Task: estimate the hybrid DFT (HSE06) result for H_i-Al_Si in β-silicon nitride [#176] (total magnetic moment 0 μB for q = 0 and 1 μB for q = -1, metastable configuration at q = 0) (remark: a lower electronic state was found; one charge is never the lowest (negative U); the carrier changes its orbital on the way; one vibration describes it poorly; from an extrapolated curve; such barriers missed their lab check, and real ones can be far lower).
Answer: classical electron capture barrier at charge 0 from the configuration coordinate diagram 0.38 eV, nonradiative electron capture barrier in the Marcus approximation, charge state 0 before capture 0.39 eV and Marcus barrier height for hole trapping at the defect with charge -1 0.09 eV

Q: What does hybrid DFT (HSE06) give for V_Ga close to the coherent In0.5Ga0.5As/InP(001) heterointerface, In0.5Ga0.5As strained to InP (distance from interface 1 into In0.5Ga0.5As = 5.2 Å, 4 bonds to As) (remark: one site in one model; the defect moves or rebonds away from this site)?
A: The integrated spin density in charge state 0 is 1 μ_B, the closest As–As distance across the vacancy at charge 0 is 2.49 angstrom and the maximum on-site spin moment from Hirshfeld partitioning, on Ga, charge state 0 is 0.33 μ_B.

Task: estimate the RPBE ΔSCF on r2SCAN+rVV10 geometries result for a surface Co atom (bonded to 9 Co, and to P of the adsorbate; level with the adsorbate-free surface's top heavy atom; one of 3 alike) beside reacted PCl3 (split into P (on Co) and 3 × Cl (on Co)) on clean Co(0001) surface (surface coverage 1.19 nm⁻²) (remark: its lab check passed, but had no case like this; its calibration, in a metal, may not carry over; other products may be lower; about the mean of a spin-split line).
Answer: Co 2p3/2 binding energy (referenced to the Fermi level, calibrated to one measured line) 778.23 eV

Task: estimate the HSE06 ΔSCF on r2SCAN+rVV10 geometries result for an F atom (in F4W; bonded to W) of the adsorbed product of the step O-H* + O-WF5* → (O)2WF4* + HF (earlier: WF6 binds at O-H and loses F as HF) on amorphous InGaZnO4 with 6.9 OH per nm² (coverage 0.86 per nm²) (remark: not checked against measurements; one small patch, and a learned potential made the glass; the surface is metastable, as it has a lower form; the product may have lower forms; less sure, as electrons probably drifted into a level that the hole pulls down).
Answer: F 1s core-level shift (CLS) from the line of F bound to W in gas-phase WF6 -2.77 eV

Q: What does B3LYP-D4/C-PCM give for the first transition state in the aqueous cleavage of the Si-O bond of Si(OSiH3)(OH)2-OH (a cluster model of SiO2) by two HF (3 further explicit waters, etchant at 1 mol/L, its parts already together, associative path; at this point: Si-F forms and H transfer)?
A: The internuclear distance of the scissile Si–O bond to the leaving group is 1.646 angstrom, the abs(ν_imag) is 144 cm⁻¹, the length of the forming Si–F bond is 2.168 angstrom and the angle between the forming bond and the leaving-group bond is 83 deg.

Q: What does hybrid DFT (HSE06) give for Ge on Zn's site in MgZn7Se8 [F-43m] (an ordered alloy, on the 4b site with 4 Se neighbours at a mean 2.47 Å) (remark: the host's gap may be too narrow)?
A: The trap level E_t − E_v (2+/+) is 1.08 eV, the trap depth E_c − E_t (2+/+) is 1.42 eV, the trap level E_t − E_v (+/0) is 1.34 eV and the donor ionization energy (+/0) is 1.16 eV.

Q: What does rev-vdW-DF2 give for the elementary step CH3CCHC(CH3)O* + * → CH3CCHCCH3* + O* on NiAl(100) with Al termination (remark: not checked against measurements)?
A: The reaction energy for separately adsorbed reactants and products is -1.27 eV.

Q: What does rev-vdW-DF2//r2SCAN+rVV10 give for the reaction SiH2Cl* → SiH2* + Cl* (decomposition of an adsorbed fragment; the group's Cl moves to a surface Si atom that is three or more bonds from its site, and its Si atom bonds to a surface Si atom that is two bonds from its site) at the two atoms of one dimer (Si-SiH2Cl and Si-Cl) on otherwise clean silicon(001)-2×1 with one germanium atom in the nearest like top site not bonded to the site (surface cell area 2.36 nm²) (remark: r2SCAN+rVV10 missed its lab check on barriers; a state with two lone dangling bonds may have a lower, spin-polarized form; the reference surface relaxed to a lower form)?
A: The activation energy is 0.49 eV and the E_a,rev is 0.78 eV.

Task: estimate the r2SCAN+rVV10 result for the reaction GeCl4(g) + H* → GeCl3* + HCl(g) (exchange with a surface group; the two bonds swap partners) at a surface Si atom on H-covered Si(111) (1.15 nm² cell).
Answer: TS distance between the Ge and Si atoms that become bonded 3.06 angstrom, TS distance between the Cl and H atoms that become bonded 1.85 angstrom, TS bond length of the Ge–Cl bond that is cleaved 2.80 angstrom, TS bond length of the Si–H bond that is cleaved 1.81 angstrom and lower bound on the imaginary frequency of the transition state 830 cm⁻¹

Q: What does DFT (r2SCAN) give for an In atom (bonded to 6 O; 3.68 Å from the defect) at an O vacancy (charge +2; the missing O was bonded to 3 In; nearest metals In at 2.2 Å, In at 2.4 Å, In at 2.6 Å, In at 3.0 Å and In at 3.4 Å) in a-In2O3 (remark: not checked against measurements; a learned potential made the glass; without the cell's charged background, about 0.2 eV higher per unit of positive charge; with the core hole its sign may differ)?
A: The initial-state chemical shift of the In 1s binding energy from its mean in the defect-free film is 0.07 eV and the In 1s binding energy shift in the initial-state approximation, relative to the same atom without the defect is -0.06 eV.

Q: What does r2SCAN on r2SCAN+rVV10 geometries give for a surface O atom (bonded to 2 Al, and to Zr of the adsorbate; accepting an H bond from O; level with the adsorbate-free surface's top heavy atom) beside the adsorbed product of the step O-H* + Zr(NEtMe)4 → O-Zr(NEtMe)3* + HNEtMe on hydroxylated α-Al2O3(0001) termination with 15.3 μ-OH/nm² (surface coverage 0.73 nm⁻²) (remark: the product may have lower forms)?
A: The Bader charge on O in the ground state is -1.52 e and the Bader charge on O in the core-hole state, including the charge of the hole is -0.89 e.

Q: What does r2SCAN ΔSCF give for a Ga atom (neighbours O at 1.90, 1.90, 1.95 and 2.05 Å; H at 1.66 Å; nearest metal Ga at 2.86 Å; 1.66 Å from the defect) at an O vacancy holding two H (charge 0; as two H on metals; the missing O was bonded to 3 Ga; nearest metals Ga at 2.0 Å, Ga at 2.1 Å, Ga at 2.5 Å, Ga at 3.4 Å and In at 3.5 Å) in amorphous indium-gallium oxide (1:5 In:Ga) (remark: not checked against measurements; a learned potential made the glass)?
A: The Ga 2p core-level shift (CLS) from the mean Ga binding energy in the pristine film is -0.23 eV.

Q: What does r2SCAN+rVV10 give for a 6-atom Fe cluster on Ti(0001) (lowest form found, unreacted with the surface) (remark: this method missed its lab check; a larger cell may hold a lower, longer shape; the slab's magnetism may be an artefact; its magnetic state differs between methods)?
A: The E_b = [n E_adatom/slab − E_cluster/slab − (n − 1) E_slab]/n is 0.41 eV, the energy required to detach a single atom from the cluster onto the bare surface as an isolated adatom is 0.35 eV, the formation energy per atom with respect to bulk metal is 0.56 eV, the cohesive energy per atom of the adsorbed cluster, including its bonding to the surface, vs. free atoms (positive = bound) is 4.32 eV and the splitting energy into 4-atom + 2-atom adsorbed clusters is 0.62 eV.

Task: estimate the hybrid DFT (HSE06) result for Zr_Si-C_Si in alpha-quartz silica [#154] (global-minimum configuration found for each charge state) (remark: the supercell may bias an open shell's anisotropy; not checked against measurements).
Answer: formation energy change ΔE_form at the VBM for defect charge +1 and a -1.5% hydrostatic change in cell volume 53 meV, formation energy change ΔE_form at the VBM for defect charge +1 and a +1.5% hydrostatic change in cell volume -48 meV, formation enthalpy change of the defect in charge state +1 with -2% equibiaxial strain in the (001) plane, Fermi energy at the valence-band edge 172 meV, formation enthalpy change of the defect in charge state +1 with +2% equibiaxial strain in the (001) plane, Fermi energy at the valence-band edge -185 meV, formation energy at -1% strain under [100] uniaxial stress relative to the unstrained crystal, charge state +1, energetically most favourable orientation, Fermi level at the valence band maximum 28 meV and formation energy at +1% strain under [100] uniaxial stress relative to the unstrained crystal, charge state +1, energetically most favourable orientation, Fermi level at the valence band maximum -42 meV

Task: estimate the r2SCAN-D4//ωB97X-D3(BJ) result for the gas-phase ion-pair formation e⁻ + Sn(hmds)(OH) → Sn(OH)⁺ + hmds⁻ + e⁻ (hmds: bis(trimethylsilyl)amido) (remark: not checked against measurements).
Answer: thermodynamic energy threshold E_thr at 0 K 7.68 eV

Q: What does LAK on r2SCAN geometries give for Si:V (Fd-3m, [V] = 7.7×10²⁰ cm⁻³, 1.56% of Si sites) (periodic dopants in the neutral charge state, lattice vectors of the r2SCAN-relaxed undoped host, spin-orbit effects omitted) (remark: not checked against measurements; the conduction band edge is ill-defined)?
A: The doping-induced shift of the lowest majority-spin CBM sublevel is 0.000 eV, the spectral weight of the lowest majority-spin level of the split conduction band minimum is 50 %, the doping-induced shift of the second-lowest majority-spin CBM sublevel is 0.202 eV, the spectral weight of the second-lowest CBM-derived level (majority spin) is 21 %, the ΔE on doping of the third-lowest level into which the CB edge splits, majority spin is 0.317 eV and the percentage spectral weight of the third-lowest split CBM level, majority-spin channel is 19 %.

Task: estimate the PBEsol (partly with r2SCAN force constants) + T-matrix and Boltzmann transport result for an Au_Ga center in zinc blende gallium arsenide [#216] (neutral defect with 2 unpaired electrons, concentration 1 × 10²⁰ cm⁻³) (remark: the same calculation in r2SCAN missed its lab check; leaves out scattering by the defect's spin or reorientation; rough, as its electronic state depends on the k-points).
Answer: lattice thermal conductivity at 300 K with a boundary scattering length of 20 nm 4.48 W/(m·K), lattice thermal conductivity at 300 K with a boundary scattering length of 100 nm 7.68 W/(m·K) and lattice thermal conductivity at 300 K with a boundary scattering length of 1000 nm 11.3 W/(m·K)

Q: What does LAK on r2SCAN geometries give for a Zn atom (bonded to 4 O; 3.12 Å from the defect) at interstitial H (charge +1; as a hydroxyl; nearest metals In at 2.7 Å, In at 2.8 Å, Zn at 2.8 Å, Zn at 2.8 Å and Ga at 3.1 Å) in amorphous oxide with a metal composition of In:Ga:Zn = 2:1:3 (remark: such values missed their lab check; a learned potential made the glass; includes a lasting rearrangement of the glass; the sign means little, as η is near 1)?
A: The C_Q(⁶⁷Zn) is -22.2 MHz.

Task: estimate the r2SCAN+rVV10 result for the reaction C2H5* + H* → C2H6(g) (recombinative desorption) at two bonded surface atoms (In-C2H5 and As-H) on otherwise clean InAs(110) (1.57 nm² cell).
Answer: Bader charge on the reacting As atom in the transition state -0.61 e, Bader charge on the reacting In atom in the transition state 0.90 e, Bader charge on the reacting H atom in the transition state 0.00 e and Bader charge on the reacting C atom in the transition state -0.32 e

Task: estimate the RPBE//rev-vdW-DF2 result for the reaction Hf(CH3)2(Cp)* → Hf(CH3)2* + (Cp)* on Hf/N-terminated HfN(100) (remark: a much lower path may exist; no saddle, and the path may rise further).
Answer: ΔE_max of the proposed path vs. adsorbed reactant 2.01 eV

Q: What does HSE06 on r2SCAN geometries give for 1.3×10²¹ cm⁻³ V-doped SiC (polytype 4H, P63mc, C-site dopant fraction 2.78%) (ordered neutral dopant array, h-type site with 4 silicon neighbours, undoped r2SCAN cell, mirror (m) site symmetry, no spin-orbit coupling) (remark: not checked against measurements; another form is close in energy, and other methods may prefer it)?
A: The computed mean energy of the second-lowest minority-spin V d level in the gap (above the valence band edge) is 1.84 eV, the computed bottom of the second-lowest minority-spin V d level in the gap (above the valence band edge) is 1.72 eV, the computed top of the second-lowest minority-spin V d level in the gap (above the valence band edge) is 1.89 eV, the filling of the second-lowest minority-spin V d level in the gap is 100 % and the share on V of the second-lowest minority-spin V d level in the gap is 59 %.

Q: What does r2SCAN-D4/SMD//B3LYP-D4 with no outer waters give for [TiO(H2O)5]²⁺ + C9H7NO ⇌ [TiO(C9H7NO)(H2O)4]²⁺ + H2O in water (ligand, in any protonation state: 8-hydroxyquinolinate) (remark: not checked against measurements, and ωB97M-V/SMD's mean absolute error on binding constants is 9.3 log units)?
A: The log K value for the reaction at 25 °C is 6.0.

Q: What does rev-vdW-DF2 give for CH3C(O)O* → CH3CO* + O* on Pt(111) (remark: this method missed its lab check)?
A: The intrinsic activation energy of the surface step, from the adsorbed reactant is 1.46 eV.

Q: What does PBEsol + non-self-consistent spin-orbit coupling on rescaled r2SCAN geometries give for an isolated [111] wire in vacuum, 0.65 nm in diameter, of tantalum nitride [#225] (24-atom Ta12N12 repeat unit) (remark: partly reconstructed from the ideal cut; functionals differ widely on its moments)?
A: The smeared DOS at E_F (Fermi level inside the gap) is 0.0289 states/(eV atom).

Q: What does TASK give for interstitial carbon near the 4H-SiC(1-100)/SiO2 interface (0.6 Å from interface 2 on the a-SiO2 side, q = +2: 1 O + 1 Si neighbours, q = -2: 3 Si neighbours) (remark: one site in one model; includes a wider rearrangement of the stack; the same calculation in HSE06 missed its lab check)?
A: The effective correlation energy U_eff at charge state 0 is 2.62 eV.

Q: What does HSE06 on r2SCAN geometries give for an O atom (bonded to 3 In and 1 Zn; 3.85 Å from the defect) at interstitial H (charge -1; as H on metal; nearest metals In at 1.8 Å, In at 2.2 Å, In at 2.8 Å, In at 3.0 Å and In at 3.3 Å) in amorphous In-Zn oxide (In:Zn = 5:1) (remark: such values missed their lab check; a learned potential made the glass; the structure isn't a minimum in HSE06; usually not the lowest form at this charge)?
A: The ¹⁷O quadrupole coupling constant (C_Q) is 1.75 MHz.

Task: estimate the DFT-PBEsol result for the band of the antisymmetric C-H stretch of CH2 bonded to two C (2 modes per cell) at the reacting site after the step Ru(EtCp)2 → C14H17Ru* + H* (Ru(EtCp)2 dissociates at a C-H bond of an ethyl's CH3) on clean Ir(111) surface (1.0 nm² supercell) (remark: such values missed their lab check in r2SCAN+rVV10; the product may have lower forms).
Answer: intensity-weighted mean harmonic frequency 2939 cm⁻¹

Q: What does r2SCAN-D4//rev-vdW-DF2 give for solid Zr(C7H7)(C5H4Me) (C7H7 has SMILES C1=CC=C[CH-]C=C1) (P21/c molecular crystal with 4 formula units in the primitive unit cell) (remark: the same calculation in rev-vdW-DF2 missed its lab check on differences between like compounds; melting and decomposition are ignored; this method overstates metal-organics' vapor pressures, on average over tenfold; a very soft mode may overstate the entropy and pressure)?
A: The log10 of the 25 °C saturation vapor pressure in Pa is 0.4, the log10 of the 50 °C saturation vapor pressure in Pa is 1.5, the log10 of the 100 °C saturation vapor pressure in Pa is 3.4 and the log10 of the 150 °C saturation vapor pressure in Pa is 4.9.

Q: What does DFT (r2SCAN) give for an O atom (bonded to 2 Ga and 1 Zn; to 1 In and 2 Ga without the defect; 3.99 Å from the defect) at an O vacancy (charge 0; the missing O was bonded to 1 In and 2 Ga; nearest metals In at 1.2 Å, Ga at 1.6 Å, Ga at 3.2 Å, Ga at 3.3 Å and Ga at 3.4 Å) in amorphous In-Ga-Zn oxide (In:Ga:Zn = 1:4:1) (remark: such values missed their lab check; a learned potential made the glass; includes a lasting rearrangement of the glass)?
A: The ¹⁷O quadrupole coupling constant (C_Q) is -3.68 MHz and the η_Q is 0.70.

Q: What does rev-vdW-DF2 give for Mo(CH3C(CH2)(CH3)N)((CH3)3CN) adsorbed on Mo/Si-terminated tetragonal MoSi2(110) (remark: this method missed its lab check)?
A: The formation energy ΔE_f with respect to solid molybdenum and gaseous CH4, NH3 and H2 is 4.58 eV.

Q: What does RPBE on r2SCAN+rVV10 geometries give for lone zirconium atom on a free-standing one-layer 1H-MoSe2 membrane with a small pore of two neighbouring missing Se columns (remark: not checked against measurements; leaving the opening costs more)?
A: The penetration barrier through the sheet from the landing site is 0.82 eV.

Q: What does LAK on r2SCAN geometries give for an H atom (neighbours In at 1.90 Å (which has 5 O), In at 1.94 Å (5 O); nearest O at 2.50 and 2.58 Å) at an O vacancy holding one H (charge +1; as H on metal; the missing O was bonded to 2 In and 2 Zn; nearest metals Zn at 1.9 Å, In at 2.0 Å, Zn at 2.3 Å, In at 2.4 Å and Zn at 3.3 Å) in amorphous indium-zinc oxide (1:2 In:Zn) (remark: such values missed their lab check, which had only other elements; a learned potential made the glass)?
A: The NQCC C_Q for ²H is 0.066 MHz and the η_Q is 0.10.